Calculated properties

monoclinic C8H10N2O2 (P2_1) by r²SCAN+rVV10 -> mean atoms-in-molecules (AIM) basin volume for C 9.8 Å^3, mean atoms-in-molecules (AIM) basin volume for H 5.5 Å^3, mean atoms-in-molecules (AIM) basin volume for O 15.0 Å^3, mean atoms-in-molecules (AIM) basin volume for N 13.7 Å^3
monoclinic CuInF5 (C2/c) by r²SCAN+U -> mean atoms-in-molecules (AIM) basin volume for Cu 9.6 Å^3, mean atoms-in-molecules (AIM) basin volume for In 10.8 Å^3, mean atoms-in-molecules (AIM) basin volume for F 14.5 Å^3
monoclinic Ba3Si2P4 (C2/c) by r²SCAN+rVV10 -> mean atoms-in-molecules (AIM) basin volume for Ba 27.2 Å^3, mean atoms-in-molecules (AIM) basin volume for Si 12.9 Å^3, mean atoms-in-molecules (AIM) basin volume for P 33.0 Å^3
Sc2GaAl2 (P4/mbm) by DFT-r2SCAN -> mean atoms-in-molecules (AIM) basin volume for Sc 12.9 Å^3, mean atoms-in-molecules (AIM) basin volume for Ga 29.1 Å^3, mean atoms-in-molecules (AIM) basin volume for Al 20.4 Å^3